1. α-cristobalite SiO2(101) slab bearing 4.9 single silanols (≡Si-OH) per square nanometer of surface, band of the O-H stretch of hydrogen-bonded OH bonded to Si (one mode per cell) at the reacting site after the step O-SiMe3* + MoO2Cl2 → O-MoO2Cl* + SiMe3Cl (earlier: SiMe3(NMe2) binds at O-H and loses NMe2 as HNMe2), 1.6 nm² cell: PBEsol (remark: not checked against measurements; the product may have lower forms) infrared intensity (per cell, field normal to the surface) 190 km/mol